First-principles data

Task: estimate the BLYP result for a neutral tungsten-on-molybdenum antisite defect (site 1 of 2) in a sheet of ordered W$_{0.6}$Mo$_{0.4}$S$_{2}$ (30-atom cell, from the pure elements) (remark: doubtful: it includes the strain energy of another functional's geometry).
Answer: E$_{form}$ 0.25 eV

Q: What does DFT (PBEsol) give for a (1 0 0) slab of AlNiScN (P4/nmm, No. 129) (8.3 Å film)?
A: The calculated band gap is 0.00 eV.

Task: estimate the DFT (LDA) result for Mg$_{7}$YC$_{8}$N$_{16}$ (C2/m, No. 12) (close pair).
Answer: calculated largest gap near E$_{F}$ 3.111 eV and calculated HOMO-LUMO gap 0.000 eV

Q: What does PBEsol+U give for a (0 1 0) slab of WMnGa$_{2}$O$_{8}$ (Cmmm, No. 65) (10.0 Å film) (remark: doubtful: it includes the strain energy of another functional's geometry)?
A: The surface energy per unit area is 0.38 J/m2.